Simulation summary

crystal & system & theory & remark & VB edge position at Γ relative to E$_{vac}$ on the upper side [eV] & VBM weight on layer 1 from the bottom [%] & VBM weight on layer 2 from the bottom [%] & VBM weight on layer 3 from the bottom [%] & VBM weight on layer 4 from the bottom [%] & VBM weight on layer 5 from the bottom [%] \\
\hline
van der Waals stack of 5 MoS$_2$ sheets in the order AbA, CaC, AcA, CaC, AbA & anion positions in capital letters, lowest atomic plane first & r²SCAN+rVV10 & not checked against measurements & -5.577 & 8 & 26 & 33 & 26 & 8 \\